Computed values

MgO in Fm-3m, F on O's site / r²SCAN / QTAIM charge of the F atom with the defect in the +1 charge state: -0.97 e
CH₃C(O)NC* → CH₃CO* + CN* on Ru(0001) / harmonic transition-state theory on RPBE//rev-vdW-DF2 / log10 k_fwd (s⁻¹) at 200 °C: -0.4 / log10 k_fwd (s⁻¹) at 300 °C: 1.9 / log10 k_fwd (s⁻¹) at 400 °C: 3.5 / log₁₀(k_−1/s⁻¹), reverse step, per site with θ = 1 for each reacting adsorbate, T = 300 °C: 2.3
non-crystalline In–Ga–Zn oxide with [In]:[Ga]:[Zn] = 1:3:2, Ga atom (bonded to 4 O; 3.74 Å from the defect) (the lower in shift of 2 such) at an O vacancy (charge 0; the missing O was bonded to 3 Ga; nearest metals Ga at 1.4 Å, Ga at 1.7 Å, Ga at 2.1 Å, Ga at 3.5 Å and Ga at 3.5 Å) / r²SCAN (remark: not checked against measurements; a learned potential made the glass; with the core hole its sign may differ) / initial-state Ga 1s binding energy relative to the average for gallium in the defect-free film: -0.61 eV / ΔE_B(Ga 1s, initial state) with respect to the same site in the defect-free cell: -0.24 eV
star-C4 adsorbed on Si-terminated TaSi2(10-12), star-C4: three bare carbon atoms around a fourth / RPBE//rev-vdW-DF2 (remark: the same calculation in rev-vdW-DF2 missed its lab check) / reaction energy of formation from gaseous CH₄ and gaseous H₂: 7.21 eV